First-principles data

## ordered Si₀.₅Sn₀.₂₅Ge₀.₂₅ (Cc, monoclinic), -1% uniaxial strain parallel to [001]
SevenNet-0 (machine-learned potential) results
energy relative to the unstrained cell: 0.536 meV/atom
uniaxial stress, positive in tension: -0.712 GPa

## BiScS₃ (R3c, rhombohedral), +0.8% uniaxial strain parallel to [11̄00]
PET-OMAD-S (machine-learned potential) results
lowest optical phonon at the zone centre (negative if imaginary): 56.35 cm⁻¹

## Zn₂CuAg (Pmm2, orthorhombic)
PET-OMAD-S (machine-learned potential) results
formation energy: -0.06 eV/atom

## GaIn₂Ag₃Pd₃Pt₃ (Cmm2, orthorhombic)
PET-OMat-S (machine-learned potential) results
remark: without LO-TO splitting
highest zone-center phonon: 188 cm-1

## AgAsCO (P2₁/m, monoclinic)
r2SCAN+D3(BJ) results
formation energy: -0.05 eV/atom

## InZn₂Sb₂ (P3̄m1, trigonal)
HSE06 results
formation energy: -0.06 eV/atom

## PtMo₃Nb₄ (Pmmm, orthorhombic), (001) biaxial strain, ε = +1.5%
MACE-MPA-0 (machine-learned potential) results
volume: 17.1 Å³/atom

## InBiNa₂Te₄ (P2/m, monoclinic)
HSE06 results
calculated smallest direct gap: 0.977 eV

## Cs₂GeCl₄Br₂ (I4/mmm, tetragonal)
MS-PBEl results
remark: doubtful
hole mass (harmonic mean over directions): 2.450 m_e

## Lu5ScWO12 (P1)
PBEsol results
static dielectric constant: 24.5

## V2MoWO10 (P-4)
HISS results
remark: not the ground state; doubtful
electron effective mass: 1.16 m_e

## SiSbSe₃ (R3̄, rhombohedral)
r2SCAN results
hole mass (harmonic mean over directions): 0.579 m_e

## hexagonal Mn₃Ge (P6₃/mmc, hexagonal)
BLYP results
magnetic moment: 2.07 μB/atom
experimental value: Mn3Ge (D0_22, I4/mmm): saturation moment per atom 0.23 μB (298 K, composition Mn3.4Ge)

## BiIn₂O₂ (Fmmm, orthorhombic)
SevenNet-0 (machine-learned potential) results
highest zone-centre vibration of the computed cell: 422.6 cm⁻¹

## AuNi₂Y₃ (P4/mmm, tetragonal)
LDA results
density of states within about 0.2 eV of the Fermi level: 0.734 states/eV per atom

## In₆AsPS₄ (C2/m, monoclinic)
r2SCAN results
remark: without LO-TO splitting
highest zone-center phonon: 246 cm-1